[AM05] Ba4Pd4LiAg3Zn4 (R3m): formation energy per atom = -0.35 eV atom⁻¹
[PET-OMat-S (machine-learned potential)] Ag₂GeS₃ (Imm2, No. 44): formation energy per atom = -0.22 eV atom⁻¹; vs experimental value: Ag2GeS3 (Cmc21): formation enthalpy = -198 kJ/mol (298 K, EMF)
[HSE06] MgY2Au (P4/mmm) (remark: doubtful: it includes the strain energy of another functional's geometry): formation energy per atom = -0.52 eV atom⁻¹
[PBEsol] GdBiSO₂ (Cm, No. 8): formation energy per atom = -1.87 eV atom⁻¹
[HSE06] Sc₄Tl₃InSe₈ (R3̄m, No. 166): formation energy per atom = -1.41 eV atom⁻¹
[r²SCAN] WPt12Cu3 (P4/mmm) (remark: doubtful: it includes the strain energy of another functional's geometry): formation energy per atom = -0.17 eV atom⁻¹
[PBEsol] Mg6Ir2Rh (P-3m1): formation energy per atom = -0.28 eV atom⁻¹
[PBEsol] Ba2In (Pnma): formation energy per atom = -0.33 eV atom⁻¹